Computed values

LuSe₂ [Pmmn, no. 59], +3% uniaxial strain along [100] / PBEsol (remark: doubtful: the k-mesh, or the interpolation on it, may be too coarse) / E_strained − E_unstrained: 1.519 meV atom⁻¹
SrMg₂Cu₂ [I4/mmm, no. 139] / MS-PBEl / formation energy: -0.06 eV per atom
MgCdZn₂O₄ [Cmmm, no. 65] / PBEsol / average volume per atom: 10.4 A^3/atom
Np [P4/nmm, no. 129], +1% biaxial strain in the (001) plane / AM05 / electronic DOS in a window of about ±0.2 eV centered on the Fermi energy: 2.292 states/eV per atom / Fermi-surface average of v_F: 1.999 10⁵ m/s
Ta₂Co₅NiAl₄ [I4/mmm, no. 139] / r2SCAN / formation energy: -0.41 eV per atom
Zr₄HfSiN₂ [P6̄m2, no. 187] / r²SCAN+rVV10 / average volume per atom: 16.5 A^3/atom
NbWGe₂Si₂ [C2/m, no. 12], at 5 GPa / v2-sregTM / electronic DOS in a window of about ±0.2 eV centered on the Fermi energy: 0.250 states/eV per atom
Cr₂Ga₂Se₅ [P3̄m1, no. 164] / rVV10 / minimum optical phonon frequency ω_min at the Γ point (imaginary modes negative): 28.33 cm-1